{"compound": "HCHO adspecies on the Al termination of Al₃Ta(110)", "method": "rev-vdW-DF2", "minimum adsorbate–surface C–Ta distance [angstrom]": 2.36, "minimum adsorbate–surface C–Al distance [angstrom]": 2.52, "minimum adsorbate–surface O–Al distance [angstrom]": 1.87, "C–H bond length in the adsorbate [angstrom]": 1.10, "C–O bond length in the adsorbate [angstrom]": 1.54}
{"compound": "3-hexyne adsorbed on bare θ-TaN(0001), ending in Ta", "system": "molecular adsorption, coverage 1.12 nm⁻²", "method": "rev-vdW-DF2", "remark": "the surface is metastable, as it has a lower form", "shortest C-Ta bond length between adsorbate and surface [angstrom]": 2.26}
{"compound": "diethylzinc on a clean tantalum (110) surface", "system": "molecular adsorption, coverage 0.81 nm⁻²", "method": "rev-vdW-DF2", "remark": "at best metastable, as a reacted form is lower in r2SCAN+rVV10", "shortest C-Ta bond length between adsorbate and surface [angstrom]": 2.27}